Calculated properties

| compound | case | method | remark | result |
|---|---|---|---|---|
| amorphous In-Ga oxide (In:Ga = 1:1) | O atom (bonded to 1 In and 3 Ga; 3.28 Å from the defect) at an O vacancy (charge +2; the missing O was bonded to 3 In and 1 Ga; nearest metals Ga at 2.0 Å, In at 2.3 Å, In at 2.5 Å, In at 2.7 Å and In at 3.3 Å) | r²SCAN | not checked against measurements; a learned potential made the glass; without the cell's charged background, about 0.2 eV higher per unit of positive charge; with the core hole its sign may differ | initial-state O 1s core-level shift (CLS) from the mean O binding energy in the defect-free film 0.29 eV; initial-state oxygen 1s core-electron binding energy minus that of the same atom without the defect 0.08 eV |
| gaseous SiMe2F(NHSiMe3)⁺ | doublet, cation of: fluorodimethyl(trimethylsilylamino)silane | ωB97X-D3(BJ) | - | Si(center)–C(ligand) distance 1.839 Å; Si(center)–F(ligand) distance 1.593 Å; Si(center)–N(ligand) distance 1.818 Å; C-Si-C angle (at the central atom) 119 degrees; C-Si-F angle (at the central atom) 111 degrees; C-Si-N angle (at the central atom) 106 degrees |
| low-density amorphous structure of InGaZnO4 at 5.24 grams per cubic centimetre | Zn atom (with a share of the trapped electrons; neighbours O at 2.01, 2.18 and 2.45 Å; nearest metal Ga at 2.50 Å; 1.44 Å from the defect) at an O vacancy (charge 0; the missing O was bonded to 2 Ga and 1 Zn; nearest metals Zn at 1.4 Å, Ga at 1.7 Å, Ga at 2.8 Å, Ga at 3.6 Å and In at 3.7 Å) | HSE06 ΔSCF on r2SCAN geometries | not checked against measurements; a learned potential made the glass | Zn 2p core-level binding energy shift relative to the Zn average in the defect-free film 0.65 eV |
| gas-phase EI fragmentation GaF(OH) + e⁻ → [Ga(OH)]⁺ + F + 2e⁻ | - | r2SCAN-D4//ωB97X-D3(BJ) | not checked against measurements | 0 K thermochemical limit for the reaction 12.89 eV |
| polar orthorhombic (Pca21) Hf0.5Zr0.5O2 with Y on 3.12% of the cation sites and H on 1.56% of the anion sites | stress-free, one quasi-random Zr16Hf15YO63H cell | r2SCAN+rVV10 | - | mean static relative permittivity at constant strain 22.9; static dielectric constant along the long a axis at fixed strain 19.9; static relative permittivity εr along the b axis at constant strain 24.4; static dielectric constant along the polar c axis at fixed strain 24.3 |
| bare Cu(111) surface | reaction [C12H28NSi]* + Hf(NMe2)4 → NMe2* + [C12H28NSi]Hf(NMe2)3* (Hf(NMe2)4 = tetrakis(dimethylamido)hafnium) at a full inhibitor layer of (dimethylamino)dimethyl(octyl)silane (bound by SiMe2(nOct)(NMe2) → SiC12H28N* + ½ H2; 1.3 per nm²), 1.48 nm² slab cell, gas phase at 10 Pa | transition-state theory on optB88-vdW//r2SCAN+rVV10 | not checked against measurements; an unconfirmed saddle; with estimated vibrations | decadic logarithm of the rate coefficient in s⁻¹ for reaction out of the adsorbed state at 250 °C -7.7 |
| ytterbium-doped tetragonal HfO2 (space group P42/nmc) with Yb on 6.25% of its cation sites and compensating vacancies on 1.56% of its O sites | 0 GPa, Hf30Yb2O63 quasirandom supercell, single configuration | HSE06 on r2SCAN+rVV10 geometries | not checked against measurements; 4f levels left out | calculated electronic band gap (counting any defect levels) 6.04 eV |
| Si(OH)(OSiH3)3···CH3OC(CH3)O product complex formed from CH3C(O)OH and Si(OCH3)(OSiH3)3 in the gas phase | singlet; second reactant: a molecular model of a methoxy group; surface modeled: silica | ωB97X-D3(BJ) | - | S − ΣS(free reactants) at 298 K, 1 bar -192.4 J/(mol K); Hirshfeld group charge Q of the atoms originating from the first reactant 0.13 e |